Computed values

the reaction Ni(iPr-amd)* → Ni* + iPr-amd* on Ni/Si-terminated NiSi(010) (axes b < a < c) (iPr-amd: N,N'-diisopropylacetamidinate) was studied in rev-vdW-DF2 (remark: this method missed its lab check), where its activation energy from the adsorbed reactant equals 0.98 eV.
Within PBE0-D3(BJ)/SMD//B3LYP-D4, aqueous-phase Si–O bond scission by H3PO4 + H3O⁺ in the SiO2 model cluster Si(OSiH3)2F-OSiH3 (3 further explicit waters, etchant at 1 mol/L, its parts already together, associative path) (remark: this method missed its lab check) is found to have a reactant-complex free energy at 25 °C, referenced to the free reactants of 28.6 kJ/mol, a ΔG of TS1 for Si-O bond formation at 25 °C with respect to the separate reactants of 66.1 kJ/mol, a Gibbs energy change from the separated reactants to the first intermediate (adduct) at 25 °C of 54.3 kJ/mol, a TS2 free energy referenced to the free reactants (H-transfer step, T = 25 °C) of 61.5 kJ/mol and a TS3 free energy vs. free reactants (Si-O bond rupture, 25 °C) of 70.1 kJ/mol.
Within r2SCAN+rVV10, the reaction Ta-O-H* + LaCp3 → Ta-O-La(C5H5)2* + CpH (next cycle's ligand exchange; following O-H* + TaCl5 → O-TaCl4* + HCl and then O-TaCl4* + H2O → O-TaCl3(OH)* + HCl and then O-TaCl3(OH)* + H2O → O-TaCl2(OH)2* + HCl and then O-TaCl2(OH)2* + H2O → O-TaCl(OH)3* + HCl and then O-TaCl(OH)3* + H2O → O-Ta(OH)4* + HCl; the grafted Ta is bonded to one O and one OH of the surface) on (101) face of α-cristobalite (SiO2) bearing 4.9 single silanols (≡Si–OH) per square nanometre (1.63 nm² cell) is found to have a computed E_gap (thin slab, incl. surface states, before reaction) of 5.74 eV and a computed final-state band gap E_g of the thin slab (with surface states, without any gas-phase product) of 4.05 eV.
Within rev-vdW-DF2, an ordered monolayer of the carboxylic acid C13H10O2 (R-COOH → RCOO* + H*, R = biphenyl-4-yl, H* on a surface anion) on unpassivated (110) face of rutile-structured SnO2 (3.11 molecules per nm², 2 per cell) (remark: this kind of calculation missed its lab check; sensitive to the slab's thickness; such changes were mostly too negative) is found to have a vacuum level shift ΔE_vac on coating, excluding band bending of -2.11 eV.
A Ca-on-Y substitution adjacent to a Ca-on-Y substitution in C-type yttrium oxide (charge -1, spin 1/2, on the Y site with 6 O at a mean 2.28 Å and the Y site with 6 O at a mean 2.28 Å, about C1 symmetry, nucleus: Ca with 6 O at 2.24 to 2.63 Å, part of the defect, 2.63 Å from the atom with the most spin) was studied in DFT-HSE06 (remark: this charge is never the stable one), where its eQV_zz/h for ⁴³Ca equals -2.30 MHz, its EFG asymmetry (V_xx − V_yy)/V_zz equals 0.70, its Voronoi atomic spin population ρ equals 0.003 electrons, its PAW-sphere s spin population of the atom equals -0.002 electrons and its N_p↑ − N_p↓ in the atom's PAW sphere equals 0.001 electrons.
Within optB88-vdW//rev-vdW-DF2, the reaction Ti(C6H6)2* → Ti(cyclo[CCHCHCHCHCH])(C6H6)* + H* on Si/Ti-terminated C54-TiSi2(131) (axes a < b < c) (remark: this method puts whole depositions too far uphill) is found to have a reaction energy E_rxn, non-interacting separate adsorbates of -1.58 eV.
Cp adsorbed on Al-terminated NiAl(100) was studied in rev-vdW-DF2, where its q_ads (Bader) equals -2.03 e, its adsorbate-induced work function change, one adsorbate per 1.0 nm² equals -0.26 eV and its highest-frequency harmonic mode of the adsorbate equals 3078 cm⁻¹.
GaEt3 adsorbed on bare monoclinic HfO2(001) (coverage 0.95 per nm², intact) was studied in ωB97M-V//r2SCAN+rVV10 (remark: not checked against measurements; the surface is metastable, as it has a lower form), where its adsorption energy E_ads (negative = exothermic) equals -1.95 eV.
Within PBE0-D3(BJ)//ωB97X-D3(BJ), the protolytic elimination of HCl from BCl3 + CH3C(O)OH to form BCl2OC(CH3)(O) in the gas phase is found to have a 298 K reaction enthalpy of -11.7 kJ/mol.
a single Ga adatom on Si(100)-(2×1), with one Cl on each dimer atom was studied in DFT-PBEsol (remark: the same calculation in r2SCAN+rVV10 missed its lab check on barriers), where its lowest-barrier direction's hop activation energy equals 0.551 eV.
Within ωB97M-V/SMD//B3LYP-D4 with 12 explicit outer waters plus a DLPNO-CCSD(T) correction found without them, the ionization equilibrium [Pt(C2H4NO2)(H2O)2]⁺ ⇌ H⁺ + [Pt(C2H4NO2)(OH)(H2O)] in aqueous media (ligand, in any protonation state: glycinate) (remark: the same calculation in ωB97M-V/SMD missed its lab check; the method's mean absolute error on like measurements is 1.9 log units) is found to have a pK_a at 25 °C of 6.3.
rock salt-type GaN:Be,Ti (4.17% Be, 4.17% Ti, relative to all cations) (stress-free, one quasi-random Ga44Be2Ti2N48 cell) was studied in DFT-r2SCAN (remark: not checked against measurements), where its lattice constant a equals 4.219 Å.
Within DD-PBE0 on HSE06 geometries, a Ge-on-La substitution adjacent to an Al-on-La substitution in hexagonal lanthanum oxide (charge 0, spin 1/2, about C1 symmetry, nucleus: Al with 4 O at 1.77 to 1.86 Å, part of the defect, 3.21 Å from the atom with the most spin) (remark: this charge is never the stable one) is found to have a ²⁷Al quadrupolar coupling constant of 11.0 MHz and a Voronoi atomic spin population ρ of 0.005 electrons.
The reaction Al-O + NH3 → Al-NH2 + H-O of one molecule with one Al-O bond in Al3O3N with an amorphous structure (lowest found in a search over such bonds) was studied in r2SCAN on r2SCAN+rVV10 geometries (remark: barely checked against measurements; a learned potential made the glass; probably about 0.2 eV too low, to judge by coupled cluster on molecules; the search is unsure in glasses with a metal; the attacked bond doesn't fully break; a higher saddle may lie on the way), where its transition-state energy relative to the gas-phase molecule and pristine glass equals 1.28 eV.
Within DFT-r2SCAN, an In atom (bonded to 5 O; to 6 O without the defect; 2.70 Å from the defect) at an O vacancy (charge +2; the missing O was bonded to 3 In and 1 Ga; nearest metals In at 2.4 Å, In at 2.5 Å, Ga at 2.7 Å, In at 2.7 Å and Ga at 3.2 Å) in amorphous In-Ga oxide (In:Ga = 1:1) (remark: not checked against measurements; a learned potential made the glass; the structure isn't a minimum in HSE06; without the cell's charged background, about 0.2 eV higher per unit of positive charge; with the core hole its sign may differ) is found to have an initial-state ΔBE(In 1s) vs. the In mean in the defect-free film of 0.34 eV and a change in the atom's initial-state In 1s binding energy on introducing the defect of 0.38 eV.
An N atom (in C5H14NOSn; bonded to 2 C and Sn, and to Ga of the surface) of the adsorbed product of the step O-Sn(iPr)(NMe2)2* + H2O → O-Sn(iPr)(NMe2)(OH)* + HNMe2 (earlier: Sn(iPr)(NMe2)3 binds at O-H and loses NMe2 as HNMe2) on am-InGaZnO4 with a surface OH concentration of 6.9 per nm² (coverage 0.86 per nm²) was studied in r2SCAN ΔSCF on r2SCAN+rVV10 geometries (remark: its lab check passed, but had no case like this; one small patch, and a learned potential made the glass; the surface is metastable, as it has a lower form; the product may have lower forms), where its N 1s core-level binding energy (CLBE, from the surface's pre-adsorption vacuum level, aligned to one measured peak) equals 403.73 eV.
An O atom (bonded to 2 In and 1 Ga; 3.27 Å from the defect) at interstitial H (charge -1; as a hydroxyl; nearest metals Ga at 2.3 Å, In at 2.7 Å, In at 2.8 Å, In at 2.9 Å and In at 3.1 Å) in amorphous indium gallium oxide with an atomic In:Ga ratio of 3:1 was studied in DFT-r2SCAN (remark: not checked against measurements; a learned potential made the glass; metals trap two of the electrons, and in HSE06 such forms are almost never as stable as charge +1; includes a lasting rearrangement of the glass; without the cell's charged background, about 0.2 eV higher per unit of positive charge; with the core hole its sign may differ), where its initial-state ΔBE(O 1s) vs. the O mean in the defect-free film equals -0.24 eV and its change in the atom's initial-state O 1s binding energy on introducing the defect equals -0.09 eV.
the reaction SiH4* + F* → SiH3* + HF* on Ru/Si-terminated CsCl-type RuSi(110) precovered with 12.3 F per nm² (0.97 nm² cell) was studied in RPBE//rev-vdW-DF2 (remark: the layer has a lower arrangement that the search missed; the surface itself rearranges; the layer rearranges into a lower form than its reference; may include a further rebuilding of the surface; it binds differently on the clean surface), where its E_TS(covered) − E_TS(clean), both relative to the gas phase equals 2.82 eV.
Within PBE0-D3(BJ)//ωB97X-D3(BJ), the gas-phase protolysis ScCp3 + CH3OH → Sc(CH3O)Cp2 + CpH (remark: the same calculation in ωB97M-V missed its lab check on activation energies) is found to have an enthalpy of the singlet transition state relative to the separated reactants at 298 K of -33.2 kJ/mol.
Within r2SCAN on HSE06 geometries, a N interstitial adjacent to a Fe-on-Ga substitution in gallium nitride (GaN) (charge -1, spin 3/2, about Cs symmetry, nucleus: Fe with 5 N at 1.91 to 2.10 Å, part of the defect and with the most spin) (remark: transition-metal guests' couplings missed their lab check; the orbital term is left out, and may be large) is found to have an isotropic hyperfine constant a of iron-57 of -10.7 MHz and an iron-57 axial hyperfine constant (A∥ − A_iso)/2 of -6.53 MHz.
interstitial O near the interface of SiO2 with GaN of either polarity (0.2 Å into the GaN from interface 1, the Ga face, (0001), of GaN against SiO2, bonded to 4 Ga at charge +2, bonded to 3 Ga at charge -2) was studied in DFT-HSE06 (remark: one site in one model; not converged with the cell's size; its depth differs with its charge; this method missed its lab check), where its effective correlation energy U (negative for negative-U behavior), charge state -1 equals 0.43 eV.
H loss from Si2H6* to give SiH3SiH2* and H* on the Si-terminated (10-12) facet of TaSi2 already carrying 7.9 Br adatoms per nm² (1.53 nm² cell) was studied in rev-vdW-DF2 (remark: this method missed its lab check on clean surfaces' barriers; the surface itself rearranges; it may split as it lands; the layer has a lower arrangement that the search missed; the saddle has no imaginary mode on a rigid slab; the layer rearranges into a higher form than its reference, and a lower one may exist; may include a further rebuilding of the surface; DFT didn't follow the whole path), where its activation energy from the adsorbed reactant equals 1.03 eV.
Within DFT-r2SCAN, H_O (one H on an O site) in amorphous In-Sn-Zn oxide with In:Sn:Zn = 1:1:1 (charge -1, with H bonded to Sn at 1.80 Å, and 2.38 Å from the nearest O) (remark: a learned potential made the glass; this method's wavenumbers just missed their lab check) is found to have a highest H vibrational frequency in the harmonic approximation of 1530 cm⁻¹ and a Q_B(H) of -0.45 e.
Ni on Zr's site in monoclinic ZrO2 in P21/c (net spin 2 μB at charge -2 and 1 μB at charge -3) was studied in DD-r2SCAN (remark: the host also self-traps holes; such values missed their lab check), where its vertical luminescence energy for valence-band hole capture, initial defect charge -3 equals 4.33 eV.